Simulation summary

Compound & Symmetry & observed & Method & Result \\
\hline
Ca2Mg3Hg3Sb & P63/mcm & - & r²SCAN & crystal density 6.05 g/cm³; E$_{coh}$ per atom 1.81 eV per atom; DOS at the Fermi level 0.531 per eV per atom \\
CsInSiS$_4$ & I222 & - & r²SCAN & crystal density 2.94 g/cm³; energy above the convex hull of competing phases 21 meV atom⁻¹; E$_{coh}$ per atom 3.84 eV per atom \\
Zr$_3$CON & Imm2 & - & GGA-PBE & crystal density 6.98 g/cm³; energy above the convex hull of competing phases 14 meV atom⁻¹; E$_{coh}$ per atom 7.56 eV per atom; DOS at the Fermi level 0.34 per eV per atom \\
K$_2$Te$_3$ & C2/c & - & r²SCAN & crystal density 4.00 g/cm³; energy above the convex hull of competing phases -30 meV atom⁻¹; E$_{coh}$ per atom 2.57 eV per atom \\
V$_4$AlGeC$_2$ & P$\bar{6}$m2 & - & r²SCAN & crystal density 5.77 g/cm³; energy above the convex hull of competing phases 4 meV atom⁻¹; E$_{coh}$ per atom 5.73 eV per atom; DOS at the Fermi level 0.42 per eV per atom \\
LuPd$_2$Si$_2$ & I4/mmm & - & r²SCAN & crystal density 8.93 g/cm³; energy above the convex hull of competing phases -53 meV atom⁻¹; E$_{coh}$ per atom 5.28 eV per atom; DOS at the Fermi level 0.42 per eV per atom \\
Y$_2$NH$_2$ & P$\bar{3}$m1 & - & GGA-PBEsol & crystal density 5.20 g/cm³; DOS at the Fermi level 0.30 per eV per atom \\
KVWO6 & P41 & - & r²SCAN & crystal density 4.65 g/cm³; energy above the convex hull of competing phases 15 meV atom⁻¹; E$_{coh}$ per atom 5.81 eV per atom \\
Mg$_2$IrH$_4$ & Imm2 & - & r²SCAN & crystal density 5.72 g/cm³; E$_{coh}$ per atom 3.17 eV per atom; DOS at the Fermi level 0.185 per eV per atom \\
NbP & I41md & density = 6.5 g/cm³ (tetragonal, 298 K) & r2SCAN+rVV10 & crystal density 6.48 g/cm³; energy above the convex hull of competing phases -166 meV atom⁻¹; E$_{coh}$ per atom 6.29 eV per atom; DOS at the Fermi level 0.05 per eV per atom \\
Hf2BeSi & P21/m & - & r²SCAN & crystal density 10.10 g/cm³; energy above the convex hull of competing phases -7 meV atom⁻¹; E$_{coh}$ per atom 5.99 eV per atom; DOS at the Fermi level 0.48 per eV per atom \\
Na4In2PbSn & Pmmm & - & r2SCAN+rVV10 & crystal density 5.20 g/cm³; energy above the convex hull of competing phases 73 meV atom⁻¹; E$_{coh}$ per atom 2.23 eV per atom; DOS at the Fermi level 0.41 per eV per atom \\
ScIrGe & P-62m & - & r2SCAN+rVV10 & crystal density 10.55 g/cm³; E$_{coh}$ per atom 6.32 eV per atom; DOS at the Fermi level 0.28 per eV per atom \\
CaGa$_2$As$_2$ & R$\bar{3}$m & CaGa2As2 (trigonal): density = 4.793 g/cm³ (200 K, calculated from X-ray cell) & rev-vdW-DF2 & crystal density 4.72 g/cm³; energy above the convex hull of competing phases -29 meV atom⁻¹; DOS at the Fermi level 0.01 per eV per atom \\
NdNi2As2 & P4/nmm, #129 & - & r²SCAN & crystal density 8.28 g/cm³; DOS at the Fermi level 0.35 per eV per atom \\
ThCBr & C2/m & - & r2SCAN+rVV10 & crystal density 7.66 g/cm³; energy above the convex hull of competing phases -86 meV atom⁻¹; E$_{coh}$ per atom 6.44 eV per atom; DOS at the Fermi level 0.38 per eV per atom \\